Computed values

ScAl2InO6 (R3), neutral Al vacancy (site 2 of 2), 40-atom cell by MS2 → total spin moment per cell 3 Bohr magnetons, highest spin moment of any atom 0.509 Bohr magnetons
rock-salt KCl (Fm-3m), S substituting for Cl, 1 in 16 by PBE → total spin moment per cell 1 Bohr magnetons, highest spin moment of any atom 0.932 Bohr magnetons
2H-SiC (P63mc), P substituting for C, 1 in 24 by r2SCAN (remark: doubtful) → total spin moment per cell 0.392 Bohr magnetons, highest spin moment of any atom 0.005 Bohr magnetons
In3PAsSb (P3m1, #156), S_As (site 2 of 2), dopant: S, 25% by PBE (remark: doubtful) → total spin moment per cell 0.171 Bohr magnetons, highest spin moment of any atom 0.072 Bohr magnetons
2H-MoS2, Sb_Mo, dopant: Sb, 12.5% by rev-vdW-DF2 (remark: doubtful) → total spin moment per cell 0.081 Bohr magnetons, highest spin moment of any atom 0.019 Bohr magnetons
Mg6S2Se3Te (P3m1, #156), V_Mg^{×} (next to 3 Se and 1 Te), calculated in a cell of 48 atoms by r2SCAN (remark: doubtful: the moment doesn't fit the electron count, so bands are partly filled on this k-mesh) → total spin moment per cell 0.666 Bohr magnetons, highest spin moment of any atom 0.205 Bohr magnetons
Y2Si3N4O3 (P-421m, #113), Al_Si (next to 4 N), 1 out of 12 by PBEsol (remark: doubtful) → total spin moment per cell 0.001 Bohr magnetons, highest spin moment of any atom 0.000 Bohr magnetons
calcite-type ZnCO3, V_Zn^{×}, calculated in a cell of 40 atoms by r2SCAN → total spin moment per cell 2 Bohr magnetons, highest spin moment of any atom 0.116 Bohr magnetons